First-principles data

## TaN (space group P-6m2), interstitial Al
optB86b-vdW on r2SCAN geometries results
remark: not checked against measurements
heat of solution of Al from bulk aluminum: 9.29 eV

## titanium (Ti) (space group P6$_3$/mmc), substitutional Al atom (Al$_{\mathrm{Ti}}$)
RPBE on r2SCAN geometries results
remark: not checked against measurements
heat of solution of Al from bulk aluminum: -0.87 eV

## tungsten disilicide (WSi$_2$) (space group I4/mmm), Au-for-Si substitution (Au$_{\mathrm{Si}}$)
PBEsol on r2SCAN geometries results
remark: not checked against measurements; may not be converged with the cell's size
E$_{sol}$(Au), μ_Au = E$_{bulk}$(Au), μ_Si = E$_{bulk}$(Si): 2.55 eV

## dititanium nitride (Ti$_2$N) (space group P4$_2$/mnm), Au-for-Ti substitution (Au$_{\mathrm{Ti}}$)
r²SCAN results
remark: not checked against measurements
E$_{sol}$(Au), μ_Au = E$_{bulk}$(Au), μ_Ti = E$_{bulk}$(Ti): 4.06 eV

## copper dialuminide (CuAl$_2$) (space group I4/mcm), Mn-for-Al substitution (Mn$_{\mathrm{Al}}$), rich limits from the elemental reference phases or the onset of spontaneous vacancy formation, neglecting secondary compound phases
r²SCAN results
remark: not checked against measurements
heat of solution of bulk manganese at the Cu-rich limit: -0.14 eV
heat of solution of bulk manganese at the Al-rich limit: 0.10 eV

## amorphous silicon oxycarbide with 9% C and no H (modelled as Si42C10O64), one Kr atom, at one cell's lowest site, centred 3.57 Å from the nearest atom of the undisturbed glass, closest contact Kr to O 3.57 Å
PBE0-D3(BJ) on r2SCAN+rVV10 geometries results
remark: not checked against measurements; the glass is a bond-switching model
energy of solution from the gas phase (negative if energetically favourable): -0.33 eV

## molybdenum (Mo) (space group Im$\bar{3}$m), interstitial F (F$_{\mathrm{i}}$), ground-state configuration, F adjacent to 4 Mo, F$_2$ gas as the F reservoir
r2SCAN+rVV10 on rescaled r2SCAN geometries results
remark: not checked against measurements
solution energy E$_{sol}$ excluding zero-point energy: 1.40 eV
E$_{sol}$ incl. r2SCAN ZPE: 1.46 eV

## additional iridium atom in the amorphous Ni$_{50}$Zr$_{50}$ matrix, initial guess: largest voids, structure relaxed, mean across sites
RPBE on r2SCAN geometries results
remark: not checked against measurements; a learned potential made the glass
formation energy with μ_Ir = E(bulk Ir): -1.10 eV
E$_{sol}$(TS) of the lowest-barrier hop, ref. bulk Ir: -0.26 eV